Simulation summary

Compound  System  Method  Remark  ¹⁷O C_Q [MHz]  EFG tensor asymmetry
amorphous InGaZnO4 (a-InGaZnO4)  O atom (bonded to 2 In, 1 Ga and 1 Zn; 2.87 Å from the defect) at interstitial H (charge +1; as a hydroxyl; nearest metals Zn at 2.2 Å, In at 2.6 Å, Ga at 2.7 Å, In at 2.8 Å and Ga at 2.9 Å)  r2SCAN  such values missed their lab check; a learned potential made the glass  -1.76  0.52